(2×2)-O/Ru(0001) (0.25 ML, hcp hollow), surface O atom (bonded to 2 Ru, and to C of the adsorbate; 0.6 Å above the adsorbate-free surface's top heavy atom) beside intact adsorbed benzaldehyde, coverage 0.99 per nm² | r2SCAN+rVV10 (remark: a bond of the surface opens) | shortest bond length O-Ru: 2.11 Å | longest bond length O-Ru: 2.16 Å | bond length O-C (to the adsorbate): 1.45 Å